DFT results

Crystal	Space group	Functional	Result	experiment
SbGa3N4	Pm	GFN1-xTB (tight binding)	polycrystalline shear modulus in the Voigt-Reuss-Hill approximation 34.65 GPa; Young's modulus E in the Hill approximation 93.78 GPa; VRH Poisson's ratio 0.353; longitudinal sound speed in the polycrystalline material 5.028 km/s; isotropic aggregate VS 2.395 km/s; Debye temperature from elastic wave velocities 338.5 K	-
Sr2RuNbO6	P4/mmm	SevenNet-l3i5 (machine-learned potential)	polycrystalline shear modulus in the Voigt-Reuss-Hill approximation 67.11 GPa; Young's modulus E in the Hill approximation 177.3 GPa; elastic stiffness coefficient c11 300.6 GPa; elastic stiffness coefficient c12 106.2 GPa; elastic stiffness coefficient c13 100.8 GPa; elastic stiffness coefficient c33 272.6 GPa	-
W₄Mo₃	C2/m	EAM (force field)	polycrystalline shear modulus in the Voigt-Reuss-Hill approximation 142.1 GPa; Young's modulus E in the Hill approximation 366.8 GPa	-
ZrGeSi2O8	Pm	SevenNet-0 (machine-learned potential)	polycrystalline shear modulus in the Voigt-Reuss-Hill approximation 122.3 GPa; Young's modulus E in the Hill approximation 313.2 GPa	-
Mg2SnSiO6	R3	MACE-MPA-0+D3(BJ) (machine-learned potential)	polycrystalline shear modulus in the Voigt-Reuss-Hill approximation 93.01 GPa; Young's modulus E in the Hill approximation 235.2 GPa; elastic stiffness coefficient c11 337.0 GPa; elastic stiffness coefficient c12 129.5 GPa; elastic stiffness coefficient c13 75.19 GPa; elastic stiffness coefficient c33 279.3 GPa	-
Pt2Ti2GeSi3	Pm	PET-OMat-S (machine-learned potential)	polycrystalline shear modulus in the Voigt-Reuss-Hill approximation 47.75 GPa; Young's modulus E in the Hill approximation 127.5 GPa	-
Zn₃Ga₂O₆	R3m	MACE-MPA-0 (machine-learned potential)	polycrystalline shear modulus in the Voigt-Reuss-Hill approximation 46.51 GPa; Young's modulus E in the Hill approximation 126.5 GPa; elastic stiffness coefficient c11 213.1 GPa; elastic stiffness coefficient c12 140.9 GPa; elastic stiffness coefficient c13 97.05 GPa; elastic stiffness coefficient c33 258.9 GPa	-
In₄GaAlSb₆	Cm	PET-OMat-S+D3(BJ) (machine-learned potential)	polycrystalline shear modulus in the Voigt-Reuss-Hill approximation 20.22 GPa; Young's modulus E in the Hill approximation 52.74 GPa	-
hexagonal-diamond Ge	P6₃/mmc	DFT-PBE	polycrystalline shear modulus in the Voigt-Reuss-Hill approximation 43.82 GPa; Young's modulus E in the Hill approximation 105.6 GPa; elastic stiffness coefficient c11 123.2 GPa; elastic stiffness coefficient c12 32.38 GPa; elastic stiffness coefficient c13 20.49 GPa; elastic stiffness coefficient c33 144.4 GPa	Ge (Fd-3m): shear modulus = 54.5 GPa (isotropic aggregate from single-crystal data), Young's modulus = 131.1 GPa (298 K)
HfTiCr₂N₄	P2/m	SevenNet-l3i5 (machine-learned potential)	polycrystalline shear modulus in the Voigt-Reuss-Hill approximation 52.02 GPa; Young's modulus E in the Hill approximation 142.0 GPa; VRH Poisson's ratio 0.365; longitudinal sound speed in the polycrystalline material 5.386 km/s; isotropic aggregate VS 2.486 km/s; Debye temperature from elastic wave velocities 393.3 K	-
InSc5Al2N8	I-4m2	PET-OMat-S (machine-learned potential)	polycrystalline shear modulus in the Voigt-Reuss-Hill approximation 54.07 GPa; Young's modulus E in the Hill approximation 144.2 GPa; elastic stiffness coefficient c11 238.1 GPa; elastic stiffness coefficient c12 77.17 GPa; elastic stiffness coefficient c13 120.2 GPa; elastic stiffness coefficient c33 190.2 GPa	-
TaW₃Si₃Ge	Pmm2	PET-MAD-S 1.6 (machine-learned potential)	polycrystalline shear modulus in the Voigt-Reuss-Hill approximation 60.57 GPa; Young's modulus E in the Hill approximation 164.7 GPa	-